Calculated properties

Calculations on Co2ZrIn (Fm-3m) with r²SCAN yield a total magnetic moment per atom of 0.00 μB/atom.
With r²SCAN, we obtain for Ti5PdPt4 (P4/mmm) a K_0 of 200 GPa.